Simulation summary

crystal & symmetry & case & method & remark & result & experiment \\
\hline
intermetallic Hf4CuZn3 & P4/mmm, no. 123 & neutral Cu_Hf (14-fold site), 32-atom host supercell, chemical potentials taken from the elemental phases & rev-vdW-DF2 & doubtful: it includes the strain energy of another functional's geometry & defect formation enthalpy ΔHf 0.49 eV & - \\
gallium aluminum phosphide Ga3Al2P5 & C2, no. 5 & - & HISS & - & calculated electronic band gap 2.59 eV & - \\
Sr2Ru2As2N & C2/m, no. 12 & P_As, substitution level 1/8 & PBEsol & - & ΔE_sub -0.44 eV & - \\
NbIr2Co & P4/mmm & Mn substituting for Co, 1 in 8 & r²SCAN+rVV10 & doubtful: it includes the strain energy of another functional's geometry & ΔE_sub -0.14 eV & - \\
Bi2Se3 (bismuth selenide) & R-3c, no. 167 & - & HSE06 & - & calculated Eg^dir 1.546 eV & Bi2Se3 (tetradymite type, R-3m): band gap 0.28 eV \\
hafnium titanium nickel silicide HfTiNi2Si2 & R3m, no. 160 & (11-20)-oriented surface, film 7.9 angstroms in thickness & r²SCAN & - & electron affinity 3.93 eV & - \\
tantalum niobium silicide TaNb2Si6 & C222, no. 21 & Ga_Si (next to 2 Nb, 9 Si and 3 Ta), substitution level 1/24 & r²SCAN & - & a-axis length 4.794 angstrom; unit-cell parameter b 8.306 angstrom; c-axis length 6.588 angstrom; doped-site bond distance d_avg, averaged over the 14 nearest neighbours 2.864 angstrom; atomic volume change ΔΩ/Ω0 0.513 % & - \\
RbAuC2 & P4/mmm & (110) surface, 15.8 Å film & LDA & - & calculated Eg^dir 2.128 eV & - \\
KBS2 (potassium metathioborate) & R-3c, no. 167 & (10-11)-oriented surface, film 10.7 angstroms in thickness & r²SCAN & - & surface energy per unit area 0.20 J m-2 & - \\
Hf3ZrO8 & I-42m & - & M06-SX & - & mean atomic volume 11.1 Å3/atom & - \\
Cu4MnTe3Se & Cm & - & PBEsol+DMFT & - & largest screened d-shell local moment in the paramagnetic phase 3.812 μ_B; maximum equal-time d-shell moment 3.925 μ_B & - \\
gallium aluminum arsenide GaAlAs2 & P3m1, no. 156 & neutral V_As (site 5 of 6), supercell of 48 atoms & HSE06 & doubtful & calculated widest band gap in the vicinity of the Fermi level 0.334 eV; total magnetic moment per cell 0.500 μ_B; highest spin magnetic moment among all atomic sites 0.040 μ_B & - \\